Calculated properties

## O vacancy near the SiO₂/polar-GaN interfaces, 6.1 Å into the amorphous SiO2 from interface 1, the Ga face, (0001), of GaN against SiO2, total charge 0, reaction: Si-Si + HF → Si-F + H-Si
r²SCAN results
remark: one path at one site in one model; may include a change elsewhere in the stack; not checked against measurements
relative energy of the initial state (zero: separated neutral site and HF gas molecule): -0.23 eV
saddle-point energy relative to the neutral site and HF at infinite separation: 0.86 eV
relative energy of the final state (zero: separated neutral site and HF gas molecule): -3.14 eV

## O vacancy in the near-interface region of SiO₂ on polar-face 4H-SiC, 3.1 Å into the amorphous SiO2 from interface 1, the Si face, (0001), of 4H-SiC against SiO2, total charge 0, reaction: Si-Si + HF → Si-F + H-Si
RPBE results
remark: one path at one site in one model; not checked against measurements
relative energy of the initial state (zero: separated neutral site and HF gas molecule): 0.89 eV
saddle-point energy relative to the neutral site and HF at infinite separation: 1.42 eV
relative energy of the final state (zero: separated neutral site and HF gas molecule): -0.86 eV

## a regular Si-O bond near the interface of SiO2 on Si0.75Ge0.25(001) strained to Si, 0.6 Å into the Si0.75Ge0.25 from interface 1, total charge 0, reaction: Si-O + HF → Si-F + H-O
r²SCAN+rVV10 results
remark: one path at one site in one model; not checked against measurements
relative energy of the initial state (zero: separated neutral site and HF gas molecule): -0.22 eV
saddle-point energy relative to the neutral site and HF at infinite separation: 0.83 eV
relative energy of the final state (zero: separated neutral site and HF gas molecule): 0.48 eV

## regular Si-O bond near the HfO₂/Si(001) interface, 0.4 Å into the Si from interface 1, the upper (001) face of Si against HfO2, total charge 0, reaction: among the atoms of Si-O + HF, a step that breaks Si-O, Hf-O, O-Hf, O-H, Hf-F, Hf-O, O-Hf, Hf-O and Hf-F and forms Si-F, O-H, O-Hf, O-Hf, Hf-O, Hf-O and O-Hf
RPBE results
remark: one path at one site in one model; may include a change elsewhere in the stack; not checked against measurements
relative energy of the initial state (zero: separated neutral site and HF gas molecule): 0.09 eV
relative energy of the final state (zero: separated neutral site and HF gas molecule): 2.04 eV

## regular Si-O bond near the HfSiO₄/Si(001) interface, 0.1 Å into the Si from interface 1, the upper (001) face of Si against HfSiO4, total charge 0, reaction: Si-O + HF → Si-F + H-O
r²SCAN results
remark: one path at one site in one model; not checked against measurements
relative energy of the initial state (zero: separated neutral site and HF gas molecule): -0.39 eV
saddle-point energy relative to the neutral site and HF at infinite separation: 1.24 eV

## O vacancy near the interface of SiO₂ on relaxed Si₀.₂₅Ge₀.₇₅(001), 0.1 Å into the Si0.25Ge0.75 from interface 1, total charge 0, reaction: Si-Si + HF → Si-F + H-Si
r²SCAN results
remark: one path at one site in one model; an end point may not be fully relaxed; the path dips below its start; not checked against measurements
relative energy of the initial state (zero: separated neutral site and HF gas molecule): -0.17 eV

## regular As-As bond near the Al₂O₃/As-terminated GaAs(001) interface, 1.0 Å into the GaAs from interface 1, the upper As-terminated (001) face of GaAs against Al2O3, total charge 0, reaction: among the atoms of As-As + HF, a step that breaks As-H and forms As-H
HSE results
remark: one path at one site in one model; not checked against measurements
relative energy of the initial state (zero: separated neutral site and HF gas molecule): -1.84 eV
relative energy of the final state (zero: separated neutral site and HF gas molecule): -1.29 eV